Calculated properties

r2SCAN+rVV10 gives the reaction Ru(dmbd)(CO)3 → Ru(dmbd)(CO)2* + CO* (Ru(dmbd)(CO)3 = tricarbonyl(2,3-dimethylbutadiene)ruthenium) at a full inhibitor layer of butanal (bound by butanal → C4H7O* + ½ H2; 3.8 per nm²), less one molecule per cell, on Ru (0001), bare (1.57 nm² of surface per supercell) (remark: an unconfirmed saddle; the inhibitors move aside, over an unknown barrier) a smaller reactive Ru-C separation at the transition state of 2.12 Å, a longer reacting Ru–C bond distance at the saddle point of 2.62 Å and a reacting Ru-Ru distance at the TS of 3.33 Å.